Computed values

[r2SCAN+rVV10] AlSnTaO₆ (#102): ΔEf = -2.8 eV atom⁻¹
[r2SCAN+rVV10] LuAg₃Br₆ (#10): ΔEf = -1.1 eV atom⁻¹
[r2SCAN+rVV10] Cs2CdSe3 (Cc): ΔEf = -1.0 eV atom⁻¹
[r2SCAN+rVV10] NaIn4Bi3 (P-3m1): ΔEf = -0.1 eV atom⁻¹
[r2SCAN] Zn₃AlCrN₄ (#10): ΔEf = -0.5 eV atom⁻¹
[r2SCAN] Ti₃MoN₅ (#10): ΔEf = -1.4 eV atom⁻¹
[r2SCAN] CuGe3 (Cmce): ΔEf = 0.3 eV atom⁻¹
[r2SCAN+rVV10] TiCu₃P₂ (#14): ΔEf = -0.5 eV atom⁻¹
[r2SCAN+U] LaV₃O₆ (#86): ΔEf = -2.8 eV atom⁻¹
[r2SCAN] Co4Ni (P213): ΔEf = 0.1 eV atom⁻¹
[r2SCAN] LaYb₂N₃ (#99): ΔEf = -1.5 eV atom⁻¹
[r2SCAN] CoNi₃Ge₂ (#11): ΔEf = -0.2 eV atom⁻¹
[HSE06] KLaReTcO6 (P-6m2): ΔEf = -2.0 eV atom⁻¹
[HSE06] TiVO2 (P63/mmc): ΔEf = -2.5 eV atom⁻¹
[r2SCAN] La₁₂Ni₆Au (#204): ΔEf = -0.3 eV atom⁻¹
[r2SCAN] ZnNbN (#156): ΔEf = -0.6 eV atom⁻¹
[r2SCAN] Ba2V2Se5 (C2/m): ΔEf = -1.5 eV atom⁻¹
[r2SCAN] CaFe3Sn4 (Fmmm): ΔEf = -0.1 eV atom⁻¹
[r2SCAN] W₃Pb (#63): ΔEf = 0.1 eV atom⁻¹
[r2SCAN+rVV10] Cu₃Ga₂P₄ (#115), no spin: ΔEf = -0.2 eV atom⁻¹
[r2SCAN+rVV10] MoS (#6), no spin: ΔEf = -0.7 eV atom⁻¹
[r2SCAN] Ba₂Mn₂O₅ (#40): ΔEf = -2.6 eV atom⁻¹
[r2SCAN] YCoC2 (Amm2): ΔEf = -0.4 eV atom⁻¹
[r2SCAN] Ir₂NbGa (#139): ΔEf = -0.6 eV atom⁻¹